Calculated properties

Ba2Ag3In5 (space group Ibam); r2SCAN; volume: 28 Å³/atom
BaZnSn₃ (space group I4mm); r2SCAN; interband ε2 (0.5 eV): 41; interband ε2 (0.75 eV): 15; interband ε2 (1 eV): 11; interband ε2 (1.25 eV): 10; interband ε2 (1.5 eV): 18; interband ε2 (2 eV): 23
MgFeRh₁₄ (space group P4/mmm); r2SCAN; nearest neighbours (Rh–Rh): 2.66 Å; nearest neighbours (Fe–Rh): 2.69 Å; nearest neighbours (Mg–Rh): 2.69 Å
YInS₂ (space group R3m); r2SCAN+rVV10 shifted to the HSE06 gap; computed onset above band gap: 1.06 eV; onset of direct absorption at 10 per μm: 2.59 eV; direct absorption at 589 nm: 0.00 per μm; efficiency of an ideal solar cell 0.5 μm thick by direct absorption: 6.0 %